First-principles data

formula & symmetry & method & remark & enthalpy of mixing ΔH_mix from the P-6m2 end members HfWN2 and HfMoN2 [meV per atom] \\
\hline
Hf3MoN6W2 & R32, #155 & PET-MAD-S 1.6 (machine-learned potential) & doubtful: the cell and its end members may not have kept one structure & -7.725 \\